Simulation summary

PtIrSi₂(100) surface [Pmn2₁, #31], 5.3 Å film; r2SCAN+rVV10; work function: 4.98 eV
FeSi-type RuGe(001) surface, 9.8 Å film; TPSS; work function: 4.51 eV
ordered W₀.₅Mo₀.₅(010) surface [Imma, #74], 8.9 Å film; DFT (LDA); work function: 4.60 eV
PtPdTe₂(001) surface [C2/m, #12], 20.3 Å film; DFT-PBEsol; work function: 4.71 eV
CoScSi(010) surface [Pnma, #62], 5.9 Å film; DFT-PBEsol; work function: 4.12 eV
Mg3Cu5 [Amm2], (010) surface, 17.9 Å film; DFT-PBE; work function: 4.19 eV
InAuPdPt(110) surface [Pmm2, #25], 9.5 Å film; DFT-PBE; work function: 4.82 eV
NiCoFe₂(110) surface [Pmmm, #47], 4.0 Å film; DFT-PBEsol; work function: 4.92 eV